Within r2SCAN+rVV10, the reaction thiophene → C4H4S* (with its ring open) on clean Ru(0001) surface (in-plane cell area 1.01 nm²) is found to have a dTS(C–S) of the bond cleaved in the reaction of 1.97 Å, a lower limit of the transition-state imaginary frequency of 230 cm^-1 and a ZPE(TS) − ZPE(separated reactants) of -0.06 eV. The reaction BuSH → SH* + C4H9* (BuSH = butanethiol) on bare Cu(111) (0.88 nm² cell) was studied in r2SCAN+rVV10, where its dTS(C–S) of the bond cleaved in the reaction equals 2.68 Å and its lower limit of the transition-state imaginary frequency equals 159 cm^-1.